Computed values

| Formula | Space group | Case | Theory | Boron-11 quadrupole coupling constant (QCC) [MHz] | Atomic spin population (Voronoi partitioning) [electrons] |
|---|---|---|---|---|---|
| h-BN | No. 194 | N-site vacancy paired with a Mg-on-B substitution (V_N–Mg_B), at the measured lattice, charge -1, spin 1/2, about Cs symmetry, nucleus: B with 2 N at 1.46 to 1.55 Å, with the most spin, mean of 2 alike | r2SCAN on HSE06 geometries | 1.93 | 0.290 |